Computed values

crystal; space group; system; functional; result
hexagonal-diamond germanium; -; uniaxially strained by +1.5% along [1-100]; PET-MAD-S 1.6 (machine-learned potential); "strain energy 1.523 meV/atom; σ (uniaxial, tension positive) 1.446 GPa"
gallium(II) sulfide; #160; under biaxial strain of +3% in the (0001) plane; rev-vdW-DF2; "strain energy 14.00 meV/atom; average in-plane stress (σxx + σyy)/2 (tensile > 0) 3.486 GPa"
cubic titanium disulfide; #227; under biaxial strain of -2.25% in the (110) plane; PET-MAD-S 1.6+D3(BJ) (machine-learned potential); "strain energy 7.592 meV/atom; average in-plane stress (σxx + σyy)/2 (tensile > 0) -2.885 GPa"
alpha-gallium oxide; -; under biaxial strain of +1% in the (10-10) plane; PET-OMAD-S (machine-learned potential); "strain energy 2.157 meV/atom; average in-plane stress (σxx + σyy)/2 (tensile > 0) 3.486 GPa"